Simulation summary

According to r2SCAN, zinc-blende Sn$_{0.5}$Ge$_{0.5}$(110) surface (4.3 Å thick hydrogen-passivated film) has an electron affinity of 3.22 eV.
At the PBEsol+D3 level, a 2D slab of Ga$_6$TeS$_2$Se$_3$ (remark: doubtful) shows an electron affinity of 3.88 eV.
At the PBE level, ordered Si$_{0.5}$Ge$_{0.25}$Sn$_{0.25}$(11-20) surface (space group R3m, rhombohedral) (8.2 Å thick hydrogen-passivated film) shows an electron affinity of 3.36 eV.
At the r2SCAN level, CdGa$_4$As$_4$S(11-20) surface (space group R3m, rhombohedral) (slab thickness = 8.0 Å) shows an electron affinity of 3.80 eV.